First-principles data

AgAl7La2 (P4mm) | PET-OMAD-S (machine-learned potential) | shear modulus (Hill average): 31.67 GPa | Young's modulus (Hill average): 82.75 GPa | elastic constant C11: 100.1 GPa | elastic constant C12: 55.75 GPa | elastic constant C13: 52.67 GPa | elastic constant C33: 120.4 GPa
AgCaP (P63/mmc) | DFT-PBEsol | shear modulus (Hill average): 39.39 GPa | Young's modulus (Hill average): 99.46 GPa | Poisson's ratio (Hill average): 0.263 | longitudinal speed of sound in a polycrystal: 4.995 km/s | transverse speed of sound in a polycrystal: 2.834 km/s | elastic Debye temperature: 344.5 K
CN2TaTi2 (Imm2) | PET-OMAD-S (machine-learned potential) | shear modulus (Hill average): 164.5 GPa | Young's modulus (Hill average): 408.2 GPa | Poisson's ratio (Hill average): 0.241 | longitudinal speed of sound in a polycrystal: 7.383 km/s | transverse speed of sound in a polycrystal: 4.314 km/s | elastic Debye temperature: 663.0 K
Bi2Hf3P2Zr (P3m1) | PET-OMAD-S (machine-learned potential) | shear modulus (Hill average): 59.75 GPa | Young's modulus (Hill average): 153.0 GPa | elastic constant C11: 167.9 GPa | elastic constant C12: 73.22 GPa | elastic constant C13: 99.49 GPa | elastic constant C33: 168.1 GPa
CGe4Si (P3m1) | GFN1-xTB (tight binding) | shear modulus (Hill average): 13.34 GPa | Young's modulus (Hill average): 38.13 GPa | elastic constant C11: 104.7 GPa | elastic constant C12: 97.92 GPa | elastic constant C13: 59.31 GPa | elastic constant C33: 165.6 GPa
zinc-blende CdTe (F-43m), at 1 GPa | PET-OMAD-S (machine-learned potential) | shear modulus (Hill average): 12.87 GPa | Young's modulus (Hill average): 35.13 GPa | elastic constant C11: 53.29 GPa | elastic constant C12: 38.32 GPa | elastic constant C44: 18.50 GPa | Poisson's ratio (Hill average): 0.365; vs measured: CdTe (F-43m) at ambient pressure: shear modulus 14.2 GPa; CdTe (cubic, F-43m) at ambient pressure: C11 53.3 GPa (single crystal, 300 K, ultrasonic or resonance frequency), C44 19.57 GPa (single crystal, 77 K, constant electric field); CdTe (zincblende, F-43m) at ambient pressure: Young's modulus 37 GPa, C12 36.81 GPa (298 K), Poisson's ratio 0.41
O8Si3Ti (C2/m) | DFT-r2SCAN | shear modulus (Hill average): 185.9 GPa | Young's modulus (Hill average): 459.6 GPa | Poisson's ratio (Hill average): 0.236 | longitudinal speed of sound in a polycrystal: 11.23 km/s | transverse speed of sound in a polycrystal: 6.599 km/s
Cd2Mg5Te7 (R3m) | MACE-MPA-0 (machine-learned potential) | shear modulus (Hill average): 11.69 GPa | Young's modulus (Hill average): 31.42 GPa | elastic constant C11: 52.86 GPa | elastic constant C12: 25.97 GPa | elastic constant C13: 22.13 GPa | elastic constant C33: 55.48 GPa
Au5In (P-62m) | SevenNet-0 (machine-learned potential) (remark: doubtful: it relaxed to a cell whose proportions differ from the given one's by over 8%) | shear modulus (Hill average): 8.74 GPa | Young's modulus (Hill average): 25.58 GPa | elastic constant C11: 158.8 GPa | elastic constant C12: 130.1 GPa | elastic constant C13: 110.7 GPa | elastic constant C33: 106.0 GPa
ZrCuIn (P63mc) | SevenNet-l3i5 (machine-learned potential) (remark: doubtful: it relaxed to a cell whose proportions differ from the given one's by over 8%) | shear modulus (Hill average): 23.58 GPa | Young's modulus (Hill average): 65.65 GPa | elastic constant C11: 141.9 GPa | elastic constant C12: 92.73 GPa | elastic constant C13: 92.37 GPa | elastic constant C33: 100.5 GPa
Ge3I4SiTe4 (P1) | PET-MAD-S 1.6+D3(BJ) (machine-learned potential) | shear modulus (Hill average): 9.56 GPa | Young's modulus (Hill average): 23.89 GPa | highest zone-centre vibration of the computed cell: 407.8 cm⁻¹ | energy of mixing from SiTeI and GeTeI in the C2/m structure: 0.390 meV/atom | Poisson's ratio (Hill average): 0.250
AgCoZr4 (P4/mmm) | EAM (force field) | shear modulus (Hill average): 31.09 GPa | Young's modulus (Hill average): 85.07 GPa | elastic constant C11: 140.3 GPa | elastic constant C12: 82.49 GPa | elastic constant C13: 102.4 GPa | elastic constant C33: 114.5 GPa
As2Bi4OSe3 (Cm) | MACE-MPA-0 (machine-learned potential) | shear modulus (Hill average): 12.18 GPa | Young's modulus (Hill average): 32.11 GPa | Poisson's ratio (Hill average): 0.318 | longitudinal speed of sound in a polycrystal: 2.489 km/s | transverse speed of sound in a polycrystal: 1.285 km/s | elastic Debye temperature: 141.2 K
Br5ClN2Y4 (Cm) | PET-OMAD-S (machine-learned potential) | shear modulus (Hill average): 12.33 GPa | Young's modulus (Hill average): 30.15 GPa | highest zone-centre vibration of the computed cell: 585.3 cm⁻¹ | energy of mixing from Y2NCl3 and Y2NBr3 in the C2/m structure: -1.423 meV/atom | Poisson's ratio (Hill average): 0.223 | longitudinal speed of sound in a polycrystal: 2.758 km/s
Fe2PdPt (P4/mmm) | SevenNet-l3i5 (machine-learned potential) | shear modulus (Hill average): 52.40 GPa | Young's modulus (Hill average): 143.3 GPa | elastic constant C11: 200.7 GPa | elastic constant C12: 155.3 GPa | elastic constant C13: 154.5 GPa | elastic constant C33: 323.0 GPa
LaWO4 (Cmmm) | DFT-PBEsol | shear modulus (Hill average): 50.04 GPa | Young's modulus (Hill average): 136.9 GPa | Poisson's ratio (Hill average): 0.368 | longitudinal speed of sound in a polycrystal: 5.650 km/s | transverse speed of sound in a polycrystal: 2.580 km/s | elastic Debye temperature: 357.2 K